Calculated properties

When La4SI5 (#12) is calculated with r2SCAN+rVV10, the average net Bader charge per La atom is 1.40 e, the average net Bader charge per S atom is -1.87 e and the average net Bader charge per I atom is -0.74 e.
When Cs2NaAmF6 (#225) is calculated with r2SCAN, the average net Bader charge per Cs atom is 0.91 e, the average net Bader charge per Na atom is 0.91 e, the average net Bader charge per Am atom is 2.23 e and the average net Bader charge per F atom is -0.83 e.
We ran r2SCAN on KNa2AlH6 (#146) and found that its average net Bader charge per K atom is 0.80 e, its average net Bader charge per Na atom is 0.85 e, its average net Bader charge per Al atom is 2.35 e and its average net Bader charge per H atom is -0.81 e.
We ran r2SCAN on LaNiSb3 (Pbcm) and found that its average net Bader charge per La atom is 1.50 e, its average net Bader charge per Ni atom is -0.25 e and its average net Bader charge per Sb atom is -0.42 e.
When Fr3Am(PO4)2 (P-3m1) is calculated with r2SCAN, the average net Bader charge per Fr atom is 0.89 e, the average net Bader charge per Am atom is 2.23 e, the average net Bader charge per P atom is 3.85 e and the average net Bader charge per O atom is -1.57 e.
When Hf2MoCo (#123) is calculated with r2SCAN, the average net Bader charge per Hf atom is 1.18 e, the average net Bader charge per Mo atom is -1.13 e and the average net Bader charge per Co atom is -1.23 e.
When FeRhPt2 (#123) is calculated with r2SCAN, the average net Bader charge per Fe atom is 0.81 e, the average net Bader charge per Rh atom is 0.18 e and the average net Bader charge per Pt atom is -0.49 e.
We ran r2SCAN on Gd2FeCoSi2 (#115) and found that its average net Bader charge per Gd atom is 1.33 e, its average net Bader charge per Fe atom is -0.37 e, its average net Bader charge per Co atom is -0.54 e and its average net Bader charge per Si atom is -0.88 e.
We ran r2SCAN+U on CoTi(PO4)2 (P-1) and found that its average net Bader charge per Co atom is 1.51 e, its average net Bader charge per Ti atom is 2.45 e, its average net Bader charge per P atom is 3.88 e and its average net Bader charge per O atom is -1.46 e.
We ran r2SCAN on FeCo3Si4 (R3) and found that its average net Bader charge per Fe atom is -0.31 e, its average net Bader charge per Co atom is -0.45 e and its average net Bader charge per Si atom is 0.42 e.
We ran r2SCAN on K2LiCdF6 (Fm-3m) and found that its average net Bader charge per K atom is 0.90 e, its average net Bader charge per Li atom is 0.92 e, its average net Bader charge per Cd atom is 1.62 e and its average net Bader charge per F atom is -0.72 e.
When TmCu2Si2 (I4/mmm) is calculated with r2SCAN, the average net Bader charge per Tm atom is 1.65 e, the average net Bader charge per Cu atom is -0.32 e and the average net Bader charge per Si atom is -0.50 e.
We ran r2SCAN on K2Na2LiReO6 (#12) and found that its average net Bader charge per K atom is 0.82 e, its average net Bader charge per Na atom is 0.88 e, its average net Bader charge per Li atom is 0.91 e, its average net Bader charge per Re atom is 3.11 e and its average net Bader charge per O atom is -1.24 e.
We ran r2SCAN on Ba2SrZn9 (#166) and found that its average net Bader charge per Ba atom is 1.05 e, its average net Bader charge per Sr atom is 1.36 e and its average net Bader charge per Zn atom is -0.38 e.
When Pt5AlP (#123) is calculated with r2SCAN, the average net Bader charge per Pt atom is -0.50 e, the average net Bader charge per Al atom is 2.19 e and the average net Bader charge per P atom is 0.30 e.
We ran r2SCAN on Y3Au2In3 (#189) and found that its average net Bader charge per Y atom is 1.69 e, its average net Bader charge per Au atom is -1.70 e and its average net Bader charge per In atom is -0.55 e.
When Sc3InO (#221) is calculated with r2SCAN, the average net Bader charge per Sc atom is 1.34 e, the average net Bader charge per In atom is -2.39 e and the average net Bader charge per O atom is -1.62 e.
When Na3Si3N5 (#2) is calculated with r2SCAN, the average net Bader charge per Na atom is 0.85 e, the average net Bader charge per Si atom is 3.14 e and the average net Bader charge per N atom is -2.39 e.
When Sc5Zn2Ga5 (Immm) is calculated with r2SCAN, the average net Bader charge per Sc atom is 1.45 e, the average net Bader charge per Zn atom is -0.57 e and the average net Bader charge per Ga atom is -1.22 e.
We ran r2SCAN+rVV10 on BaSn2Te3 (Pmc21) and found that its average net Bader charge per Ba atom is 1.36 e, its average net Bader charge per Sn atom is 0.64 e and its average net Bader charge per Te atom is -0.88 e.
When Ba2MgGa2As4 (#12) is calculated with r2SCAN+rVV10, the average net Bader charge per Ba atom is 1.32 e, the average net Bader charge per Mg atom is 1.63 e, the average net Bader charge per Ga atom is 0.64 e and the average net Bader charge per As atom is -1.39 e.
We ran r2SCAN on AgCuGeF6 (#163) and found that its average net Bader charge per Ag atom is 0.85 e, its average net Bader charge per Cu atom is 0.85 e, its average net Bader charge per Ge atom is 2.78 e and its average net Bader charge per F atom is -0.75 e.
We ran r2SCAN on LaYPt4 (#216) and found that its average net Bader charge per La atom is 1.51 e, its average net Bader charge per Y atom is 1.77 e and its average net Bader charge per Pt atom is -0.82 e.
When Y6P5 (#12) is calculated with r2SCAN, the average net Bader charge per Y atom is 1.70 e and the average net Bader charge per P atom is -1.97 e.